First-principles data

- a-InGaZnO₄ slab with 6.9 surface OH per nm², reaction O-H* + HfCl4 → O-HfCl3* + HCl, 1.16 nm² surface unit cell, gas-phase pressure of 10 Pa: transition-state theory on HSE06-D3(BJ)//r2SCAN+rVV10 (remark: not checked against measurements; one patch of a glass that a learned potential made; the slab has a lower form) Arrhenius activation energy of desorption of the gaseous product (250 °C) 0.44 eV, log10 of the rate constant of desorption of the gaseous product in s⁻¹ (250 °C) 11.0
- a-Si₃N₄ surface bearing 4.3 NH₂ groups and 4.3 NH groups per nm², reaction C6H4N3* + H* → benzotriazole at a full inhibitor layer of benzotriazole (bound by benzotriazole + NH2* → C6H4N3* + NH3; 3.4 per nm²), simulation cell cross-section 1.16 nm²: transition-state theory on HSE06-D3(BJ)//r2SCAN+rVV10 (remark: r2SCAN+rVV10 missed its lab check on layers' densities and losses; its edge-sharing tetrahedra may be unusually reactive; one patch of a glass that a learned potential made; the slab has a lower form) Arrhenius activation energy of desorption of the gaseous product (250 °C) 0.40 eV, log10 of the rate constant of desorption of the gaseous product in s⁻¹ (250 °C) 12.2
- W(110) (clean surface), reaction C6H6N* + H2O → aniline + OH* at a full inhibitor layer of aniline (bound by aniline → C6H6N* + ½ H2; 2.0 per nm²), 1.48 nm² surface unit cell, gas-phase pressure of 10 Pa: transition-state theory on optB88-vdW//r2SCAN+rVV10 (remark: r2SCAN+rVV10 missed its lab check on layers' densities and losses) Arrhenius activation energy of desorption of the gaseous product (250 °C) 2.23 eV, log10 of the rate constant of desorption of the gaseous product in s⁻¹ (250 °C) -1.4
- a-Ta₂O₅ slab with 4.7 surface OH per nm², reaction C4H12NOSi* + H2O → C4H13NOSi + OH* at a full inhibitor layer of bis(dimethylamino)dimethylsilane (bound by SiMe2(NMe2)2 + H* → SiC4H12N* + C2H7N; 3.1 per nm²), 1.27 nm² surface unit cell, gas-phase pressure of 10 Pa: transition-state theory on ωB97M-V//r2SCAN+rVV10 (remark: r2SCAN+rVV10 missed its lab check on layers' densities and losses; one patch of a glass that a learned potential made; the slab has a lower form) Arrhenius activation energy of desorption of the gaseous product (250 °C) 0.58 eV, log10 of the rate constant of desorption of the gaseous product in s⁻¹ (250 °C) 12.5
- methylated amorphous SiO₂ with 2.8 Si-CH₃/nm² and 1.4 OH/nm² (model of SiOCH), reaction O-H* + SiH3Cl → O-SiH3* + HCl, 1.45 nm² surface unit cell, gas-phase pressure of 10 Pa: transition-state theory on HSE06-D3(BJ)//r2SCAN+rVV10 (remark: not checked against measurements; one patch of a glass that a learned potential made; the slab may have a lower form) Arrhenius activation energy of desorption of the gaseous product (250 °C) 0.17 eV, log10 of the rate constant of desorption of the gaseous product in s⁻¹ (250 °C) 13.0
- amorphous WO₃ with 4.1 OH/nm² (model of the native oxide on W), reaction Ru(tmm)(CO)3 → Ru(tmm)(CO)2* + CO (Ru(tmm)(CO)3 = tricarbonyl(trimethylenemethane)ruthenium) at a full inhibitor layer of (dimethylamino)trimethylsilane (bound by SiMe3(NMe2) + H* → SiC3H9* + C2H7N; 2.7 per nm²), less one molecule per cell,, 1.46 nm² surface unit cell, gas-phase pressure of 10 Pa: transition-state theory on HSE06-D3(BJ)//r2SCAN+rVV10 (remark: not checked against measurements; one patch of a glass that a learned potential made; with estimated vibrations) Arrhenius activation energy of desorption of the gaseous product (250 °C) 0.15 eV, log10 of the rate constant of desorption of the gaseous product in s⁻¹ (250 °C) 12.6
- Cu2O(100) with 5.6 bridging OH per nm² (a model of copper's native oxide), reaction Ru(EtCp)2 → C14H17Ru* + H* (by C-H scission, and then H2O leaves to the gas; Ru(EtCp)2 = bis(ethylcyclopentadienyl)ruthenium) at a full inhibitor layer of aniline (bound by aniline + OH* → C6H6N* + H2O; 4.2 per nm²), less one molecule per cell,, 1.43 nm² cell, gas at 10 Pa: transition-state theory on r2SCAN+rVV10 (remark: not checked against measurements; with estimated vibrations) Arrhenius activation energy of desorption of the gaseous product (250 °C) 0.93 eV, log10 of the prefactor of desorption of the gaseous product in s⁻¹ (250 °C) 16.5, log10 of the rate constant of desorption of the gaseous product in s⁻¹ (250 °C) 7.5
- amorphous HfO2 with 6.7 OH per nm², reaction C4H10O3P* + H* → BuPO3H2 at a full inhibitor layer of butylphosphonic acid (bound by BuPO3H2 + OH* → PC4H10O3* + H2O; 3.3 per nm²), 1.19 nm² cell: transition-state theory on HSE06-D3(BJ)//r2SCAN+rVV10 (remark: r2SCAN+rVV10 missed its lab check on layers' densities and losses; one patch of a glass that a learned potential made; other bonds change too; with estimated vibrations) Arrhenius activation energy of desorption of the gaseous product (250 °C) 3.15 eV, log10 of the rate constant of desorption of the gaseous product in s⁻¹ (250 °C) -9.4
- hydroxylated monoclinic ZrO2(-111), with 4.5 bridging OH per nm², reaction C6H11O* + H2 → C6H12O + H* at a full inhibitor layer of 3-hexyne (bound by hexyne + H* → C6H11*; 3.0 per nm²), 1.33 nm² cell, gas at 10 Pa: transition-state theory on optB88-vdW//r2SCAN+rVV10 (remark: r2SCAN+rVV10 missed its lab check on layers' densities and losses) Arrhenius activation energy of desorption of the gaseous product (250 °C) 1.02 eV, log10 of the rate constant of desorption of the gaseous product in s⁻¹ (250 °C) 9.5
- amorphous Al2O3 with 7.2 OH per nm², reaction O-H* + MoO2Cl2 → O-MoO2Cl* + HCl at a full inhibitor layer of pyrrole (bound by pyrrole + OH* → C4H4N* + H2O; 2.7 per nm²), less one molecule per cell,, 1.11 nm² cell, gas at 10 Pa: transition-state theory on optB88-vdW//r2SCAN+rVV10 (remark: not checked against measurements; one patch of a glass that a learned potential made; the slab has a lower form; with estimated vibrations) Arrhenius activation energy of desorption of the gaseous product (400 °C) 0.41 eV, log10 of the rate constant of desorption of the gaseous product in s⁻¹ (400 °C) 12.0
- a-TiO₂ slab with 4.1 surface OH per nm², reaction [C5H13O2Si]* + Ru(tmm)(CO)3 → [C5H13O2Si]Ru(tmm)(CO)2* + CO (Ru(tmm)(CO)3 = tricarbonyl(trimethylenemethane)ruthenium) at a full inhibitor layer of trimethoxy(propyl)silane (bound by Si(nPr)(OMe)3 + H* → SiC5H13O2* + CH4O; 2.0 per nm²), 1.46 nm² surface unit cell, gas-phase pressure of 10 Pa: transition-state theory on HSE06-D3(BJ)//r2SCAN+rVV10 (remark: not checked against measurements; one patch of a glass that a learned potential made; with estimated vibrations) Arrhenius activation energy of desorption of the gaseous product (250 °C) 0.19 eV, log10 of the rate constant of desorption of the gaseous product in s⁻¹ (250 °C) 12.5
- H/Si(100)-(2×1) at one H per dimer atom, reaction Si-H* + HfI4 → Si-I* + HfHI3, 1.18 nm² surface unit cell, gas-phase pressure of 10 Pa: transition-state theory on rev-vdW-DF2//r2SCAN+rVV10 (remark: not checked against measurements) Arrhenius activation energy of desorption of the gaseous product (250 °C) 0.70 eV, log10 of the rate constant of desorption of the gaseous product in s⁻¹ (250 °C) 11.5
- amorphous Si₂N₂O slab bearing NH₂ (1.7 nm⁻²), OH (3.4 nm⁻²) and NH (3.4 nm⁻²), reaction O-H* + HfCl4 → O-HfCl3* + HCl, 1.18 nm² surface unit cell, gas-phase pressure of 10 Pa: transition-state theory on optB88-vdW//r2SCAN+rVV10 (remark: not checked against measurements; its edge-sharing tetrahedra may be unusually reactive; one patch of a glass that a learned potential made; the adsorbed by-product has given its proton to another atom; the slab has a lower form) Arrhenius activation energy of desorption of the gaseous product (250 °C) 0.57 eV, log10 of the rate constant of desorption of the gaseous product in s⁻¹ (250 °C) 10.7
- Ru(0001) (clean surface), reaction [C5H6O2]H* + Hf(NEtMe)4 → [C5H6O2]Hf(NEtMe)3* + HNEtMe (Hf(NEtMe)4 = tetrakis(ethylmethylamido)hafnium) at a full inhibitor layer of acetylacetone (enol) (bound by Hacac → C5H7O2* + ½ H2; 2.5 per nm²), 1.57 nm² surface unit cell, gas-phase pressure of 10 Pa: transition-state theory on rev-vdW-DF2//r2SCAN+rVV10 (remark: not checked against measurements; with estimated vibrations) Arrhenius activation energy of desorption of the gaseous product (250 °C) 0.73 eV, log10 of the rate constant of desorption of the gaseous product in s⁻¹ (250 °C) 9.2
- Cu(111) (clean surface), reaction [C2F3O2]* + Ru(tmm)(CO)3 → [C2F3O2]Ru(tmm)(CO)2* + CO (Ru(tmm)(CO)3 = tricarbonyl(trimethylenemethane)ruthenium) at a full inhibitor layer of CF3COOH (bound by CF3COOH → C2O2F3* + ½ H2; 6.1 per nm²), 1.48 nm² surface unit cell, gas-phase pressure of 10 Pa: transition-state theory on optB88-vdW//r2SCAN+rVV10 (remark: not checked against measurements; with estimated vibrations) Arrhenius activation energy of desorption of the gaseous product (250 °C) 0.23 eV, log10 of the rate constant of desorption of the gaseous product in s⁻¹ (250 °C) 11.8
- Si0.5Ge0.5(100)-(2×1), with one H on each dimer atom, reaction Ge-H* + Hf(NMe2)4 → Ge-Hf(NMe2)3* + HNMe2 (Hf(NMe2)4 = tetrakis(dimethylamido)hafnium), 1.22 nm² cell, gas at 10 Pa: transition-state theory on ωB97M-V//r2SCAN+rVV10 (remark: not checked against measurements; one random arrangement of the alloy) Arrhenius activation energy of desorption of the gaseous product (250 °C) 0.62 eV, log10 of the rate constant of desorption of the gaseous product in s⁻¹ (250 °C) 12.1
- AlN(0001) surface terminated by NH₂ on three quarters of the top Al and by NH₃ on the remaining quarter, reaction N-H* + MoF6 → N-MoF5* + HF, 1.00 nm² surface unit cell, gas-phase pressure of 10 Pa: transition-state theory on ωB97M-V//r2SCAN+rVV10 (remark: not checked against measurements; other bonds change too; the polar slab has an unscreened field) Arrhenius activation energy of desorption of the gaseous product (250 °C) 0.52 eV, log10 of the rate constant of desorption of the gaseous product in s⁻¹ (250 °C) 10.0
- Co(0001) (clean surface), reaction C6H6N* + H2O → aniline + OH* at a full inhibitor layer of aniline (bound by aniline → C6H6N* + ½ H2; 2.0 per nm²), 1.47 nm² surface unit cell, gas-phase pressure of 10 Pa: transition-state theory on r2SCAN+rVV10 (remark: this method missed its lab check on layers' densities and losses; the reference surface isn't in its lowest form; with estimated vibrations) Arrhenius activation energy of desorption of the gaseous product (250 °C) 1.27 eV, log10 of the prefactor of desorption of the gaseous product in s⁻¹ (250 °C) 19.0, log10 of the rate constant of desorption of the gaseous product in s⁻¹ (250 °C) 6.8